Compound	Symmetry	System	Method	Remark	Result
CdAl2(1 0 0) surface	I4/mmm, No. 139	7.6 Å thick film	PBE	-	E_surf 0.67 J m-2
ordered SrHf0.5Zr0.5S3	I4/m, No. 87	-	PBE	-	electron effective mass m* 0.35 m_e
GeSi7	Pmm2	As substituting for Ge, 1 in 4	PBEsol	-	a 3.854 Å; unit-cell edge length b 7.709 Å; lattice parameter c 5.456 Å; mean distance between the dopant and its 4 nearest neighbours 2.422 Å; volumetric strain based on volume per atom -0.364 %
MnP-type palladium monosilicide(0 0 1) surface	-	9.1 Å thick film	LDA	-	work function φ 4.89 eV
Ga2In3AlSe4S2	Cm, No. 8	-	PBE+D3(BJ)	-	electron effective mass m* 0.15 m_e
CsCl-type nickel monoaluminide	-	-	revPBE	-	density of states within about 0.2 eV of the Fermi energy 0.439 states/eV per atom; Fermi velocity averaged over the Fermi surface 6.734 10⁵ m/s
AgCo(11-20) surface	P-6m2, No. 187	4.0 Å thick film	MACE-MPA-0 (machine-learned potential)	-	E_surf 1.12 J m-2
ordered Al0.5Ga0.5As	Cm, No. 8	-	AM05	-	calculated band gap Eg 1.16 eV
ordered W0.5Mo0.5N	P3m1, No. 156	Mo-site In, 1 out of 9	PBEsol	-	ΔE_sub 1.93 eV
TiSiN2O	Cc, No. 9	neutral vacant Si site, simulation box of 30 atoms	PBE0	doubtful	calculated maximum gap around the Fermi energy 2.772 eV
SnZrS4(1 1 0) surface	Imma, No. 74	10.3 Å thick film	HSE06@PBE	-	calculated band gap Eg 1.99 eV
copper silver sulfide (AgCuS)	Cmcm, No. 63	(0 1 0) face, 6.8 Å thick film	LAK	-	electron affinity (EA) 4.05 eV
Al5P2As2Sb	Imm2	(010) surface, 4.0 Å film	r²SCAN	-	mean nearest-neighbour distance 2.363 Å; height difference between the highest and lowest nuclei in the film 4.063 Å; minimum nearest-neighbour distance 2.276 Å
3R-MoSSe	R3m	sheet, 1 layer	PBE+D3(BJ)	-	cleavage energy 0.57 J m-2
PdTiSi2(0 0 1) surface	P2_1/m, No. 11	13.7 Å thick film	PBEsol	-	E_surf 2.08 J m-2
ordered HfSn0.5Si0.5O4	I-4m2, No. 119	-	r²SCAN	-	average volume per atom 11.9 Å3/atom
titanium monosulphide (TiS)	P-6m2, No. 187	(11-20) face, 8.1 Å thick film	r²SCAN	-	density of states within about 0.2 eV of the Fermi energy 0.694 states/eV per atom
ordered Si0.5Ge0.5C	P-4m2, No. 115	neutral vacant C site (next to 4 Si), simulation box of 32 atoms	r²SCAN	-	mean outward relaxation of the nearest neighbours around the defect -0.011 Å; maximum displacement of a host atom from its unrelaxed position 0.067 Å
ordered Hf0.5Ti0.5S1.5Se0.5	P3m1, No. 156	neutral vacant Se site, simulation box of 24 atoms	PBE	doubtful: the moment doesn't fit the electron count, so bands are partly filled on this k-mesh	net spin magnetic moment per cell 1.128 μB; maximum atom-resolved spin moment 0.414 μB
AlCu2Ni(11-20) surface	P3m1, No. 156	6.7 Å thick film	MACE-MPA-0 (machine-learned potential)	-	E_surf 1.44 J m-2
BiSbSeTe2	C2/m, No. 12	two-dimensional (2D) nanosheet, number of layers: 2	HSE06@PBE	-	calculated minimum vertical band gap 0.760 eV
GeSi3O8	Immm	(001) surface, 9.1 Å film	PBE+D3(BJ)	-	electron affinity (EA) 5.32 eV
NiCo(0 0 1) surface	Pmmn, No. 59	4.3 Å thick film	PBEsol	-	work function φ 4.29 eV
Heusler TiCo2Sn	Fm-3m	Ni substituting for Co, 12.5% Ni	PBEsol	-	a 6.007 Å; mean distance between the dopant and its 8 nearest neighbours 2.600 Å; volumetric strain based on volume per atom 0.141 %
TaAgCu2Se4	P-42m, No. 111	-	PBEsol	-	calculated maximum gap around the Fermi energy 1.434 eV; calculated energy gap between occupied and unoccupied states 1.434 eV
La4AgAuCu2Se8	P2	-	PBEsol+D3(BJ)	doubtful: it includes the strain energy of another functional's geometry	energy of mixing ΔE_mix (reference states: La2AuCuSe4 and La2AgCuSe4, both in space group Pma2) 0.382 meV/atom
MgCdZn2O4	P3m1	neutral O vacancy (next to 4 Zn), 32-atom cell	HSE06@PBE	-	calculated maximum gap around the Fermi energy 1.303 eV; calculated energy gap between occupied and unoccupied states 1.303 eV
ordered Cd0.25Hg0.75Te	Pmm2, No. 25	neutral Te self-interstitial, simulation box of 32 atoms	LDA	-	calculated energy gap between occupied and unoccupied states 0.026 eV
Ca2Y2CAs2	P-6m2	(11-20) surface, 6.2 Å film	PBEsol	-	mean nearest-neighbour distance 2.553 Å; height difference between the highest and lowest nuclei in the film 4.673 Å; minimum nearest-neighbour distance 2.222 Å
ordered ZnSe0.8Te0.2(11-20) surface	R3m, No. 160	6.0 Å thick film	SCAN	-	electron affinity (EA) 3.63 eV
Ti2PbCaO6	Pmm2, No. 25	neutral vacant O site (site 1 of 4), 30-atom supercell, referenced to the pure elements	MACE-MPA-0 (machine-learned potential)	doubtful: it relaxed to a cell whose proportions differ from the given one's by over 8%	E_form 4.99 eV
Al2Ni3Pt3	Pmmm, No. 47	with +2.4% equibiaxial strain applied parallel to (001)	PBE	-	density of states within about 0.4 eV of the Fermi energy 0.765 states/eV per atom; spin polarisation of the electronic states near the Fermi level -29.87 %; maximum atom-resolved spin moment 0.405 μB